First-principles data

MnCoFe6 in R-3m | MEAM (force field) | shear modulus (Hill average): 81.60 GPa | Young's modulus (Hill average): 211.5 GPa | elastic constant C11: 310.4 GPa | elastic constant C12: 117.4 GPa | elastic constant C13: 89.30 GPa | elastic constant C33: 342.1 GPa
NbLaSr2O6 in P4/mmm | SevenNet-l3i5 (machine-learned potential) | volume: 16.4 Å³/atom
FeSbO4 in F222, (100)-plane biaxial strain: +0.8% | LDA+U | largest spin moment on one atom: 4.012 μB
HgCd2S2Se in P3m1 | LDA | volume: 25.5 Å³/atom
2H-WSe2 in P6_3/mmc, (0001)-plane biaxial strain: -4.5% | HSE03 | computed smallest direct gap: 1.821 eV; vs expt.: unstrained WSe2 (2H, P63/mmc): smallest direct gap 1.78 eV (single crystal, 117 K, A exciton series limit, n = 2 to 5, thickness above 200 nm, exciton absorption series)
NdTe in Fm-3m | GGA-PBE | bulk modulus: 52 GPa
Cs2ZrBr3I3 in R3m, +2% biaxial strain in the (0001) plane | r²SCAN | volume: 43.3 Å³/atom
Ru3LiSi2 in P6/mmm | GGA-PBEsol | net moment: 0.19 μB/atom